{"formula": "monoclinic CaCrMoO6", "sg": "Cm", "xc": "LAK", "DOS within ~0.4 eV of E_F [states/eV per atom]": 0.230, "spin polarization around the Fermi energy [%]": 98.48, "largest local spin magnetic moment μ_spin [Bohr magnetons]": 1.730}
{"formula": "Au2CuIn2Sn", "sg": "P-4m2", "case": "Pd substituting for Cu, 1 in 4", "xc": "r2SCAN+SOC", "DOS within ~0.4 eV of E_F [states/eV per atom]": 0.373}
{"formula": "monoclinic PtSSe2Y4", "sg": "P2/m", "case": "La_Y defect (next to 2 Pt, 1 S and 3 Se), 1/16 substitution", "xc": "DFT (r2SCAN)", "DOS within ~0.4 eV of E_F [states/eV per atom]": 0.532}
{"formula": "tetragonal AlHfPtRh", "sg": "I-4m2", "case": "Ta_Hf defect, 1/8 substitution", "xc": "hybrid DFT (HSE06)", "DOS within ~0.4 eV of E_F [states/eV per atom]": 0.294}
{"formula": "trigonal AlMo3N6W2", "sg": "P3m1", "xc": "optB86b-vdW", "DOS within ~0.4 eV of E_F [states/eV per atom]": 0.584}
{"formula": "Ru3P2", "sg": "P-3m1", "case": "neutral Ru-on-P antisite, 30-atom cell", "xc": "DFT (PBEsol)", "DOS within ~0.4 eV of E_F [states/eV per atom]": 0.601}
{"formula": "Y2Cu3InGa4", "sg": "C222", "case": "Al substituting for Ga (site 1 of 3), 1 in 12", "xc": "DFT (PBEsol)", "DOS within ~0.4 eV of E_F [states/eV per atom]": 0.365}
{"formula": "trigonal Hf3Se3Te5Zr", "sg": "P3m1", "case": "neutral Hf_i defect, 48-atom host supercell", "xc": "rVV10", "DOS within ~0.4 eV of E_F [states/eV per atom]": 0.348}